DFT results

The band of the rock of CH3 bonded to C (mixed with the C-O stretch of O bonded to Al and C; the 2nd highest in wavenumber of 3 such; one mode per cell) at the reacting site after the step O-SiMe3* + AlMe2(OiPr) → O-AlMe(OiPr)* + SiMe4 (earlier: SiMe3(NMe2) binds at O-H and loses NMe2 as HNMe2) on α-cristobalite SiO2(101) with 4.9 single silanols per nm² (1.6 nm² cell) was studied in r²SCAN+rVV10 (remark: the product may have lower forms), where its weight of the assigned motion in the band equals 51 %. The band of the bend of OH bonded to two Zn (the lower in wavenumber of 2 such; one mode per cell) at the reacting site after the step O-AlCl2* + H2O → O-AlCl(OH)* + HCl (earlier: AlCl3 monomer binds at O-H and loses Cl as HCl) on a-InGaZnO4 with 6.9 surface OH sites per nm² (cell covering 1.2 square nanometres) was studied in r²SCAN+rVV10 (remark: one small patch, and a learned potential made the glass; noisy force constants; the product may have lower forms), where its weight of the assigned motion in the band equals 50 %. Within r²SCAN+rVV10, the band of the bend of CH bonded to two C and Ru (mixed with the C-C stretch of CH bonded to two C and Ru; the highest in wavenumber of 7 such; one mode per cell) at the reacting site after the step C5H5* → C5H4* + H* (earlier: Cp is adsorbed alone) on bare Ru(0001) (1.0 nm² cell) (remark: the product may have lower forms) is found to have a weight of the assigned motion in the band of 76 %. Within r²SCAN+rVV10, the band of the bend of OH bonded to two Hf (mixed with the bend of CH bonded to two C and Hf; one mode per cell) at the reacting site after the step O-H* + HfCp2Cl2 → O-Hf(C5H5)2Cl* + HCl on hydroxylated m-HfO2(-111) (2.3 terminal OH and 2.3 μ-OH per nm²) (cell covering 1.3 square nanometres) (remark: the product may have lower forms) is found to have a weight of the assigned motion in the band of 80 %.